Calculated properties

crystal  space group  case  method  result
Co8Ni3Cu3  P4/mmm  u: 7.3, double counting: fixed, kelvin: 600  PBEsol+DMFT at 600 K with U = 7.3 eV and a fixed double counting, paramagnetic  DMFT-calculated electronic gap of the paramagnet 0.0 eV; effective mass enhancement from dynamical mean-field theory 2.4; γ per formula unit (DMFT) 232.4 mJ/(mol K²); maximum persistent local magnetic moment along one axis in the paramagnetic state (DMFT) 1.0 Bohr magnetons; highest DMFT-calculated instantaneous local moment along the quantization axis 1.67 Bohr magnetons
BaMnGa  P4/nmm  double counting: fixed, kelvin: 600  PBEsol+DMFT at 600 K with a fixed double counting, paramagnetic  DMFT-calculated electronic gap of the paramagnet 0.0 eV; maximum persistent local magnetic moment along one axis in the paramagnetic state (DMFT) 3.6 Bohr magnetons; highest DMFT-calculated instantaneous local moment along the quantization axis 3.75 Bohr magnetons